Computed values

[PBEsol+DMFT] MoPO5 in C2/c, at 2 GPa: largest lasting moment of a d shell in the paramagnet = 0.733 μB, largest instantaneous moment of a d shell = 1.676 μB, mass enhancement of the quasiparticles = 1.876
[MACE-MPA-0 (machine-learned potential)] SnMgKRbTe4 in P422: bulk modulus = 14 GPa
[MACE-MPA-0 (machine-learned potential)] SnAl5Pd3Ru3 in Cmm2, -0.5% biaxial strain in the (001) plane: volume = 14.5 Å³/atom
[DFT (PBEsol)] Mo5Ti3 in P4/mmm, -2.4% biaxial strain in the (110) plane: volume = 15.0 Å³/atom
[DFT (r2SCAN)] InAu6Sr2 in Fm-3m: formation energy = -0.58 eV/atom
[DFT (r2SCAN)] Zn3Cd2MgTe6 in P3m1: volume = 31.6 Å³/atom
[EAM (force field)] Pd4Pt4Fe in I4/mmm: shear modulus (Hill average) = 68.98 GPa, Young's modulus (Hill average) = 189.9 GPa, elastic constant C11 = 359.6 GPa, elastic constant C12 = 176.6 GPa, elastic constant C13 = 227.9 GPa, elastic constant C33 = 319.4 GPa
[DFT (PBEsol)] Pt6CrNb in P-6m2 (remark: without LO-TO splitting): highest zone-center phonon = 201 cm-1